compound, space group, system, functional, net magnetic moment [μB/atom]
FeBr3, P63/mcm, on the lattice of FeCl3, DFT-r2SCAN, 1.09
V2In2O3S3, C2, -0.8% biaxial strain in the (001) plane, DFT-PBE, 0.39
La2Mn3Ir3Ge4, P2/m, -, DFT-PBE, 0.56
InSbNi2O6, R3, -1% biaxial strain in the (0001) plane, DFT-PBEsol, 0.00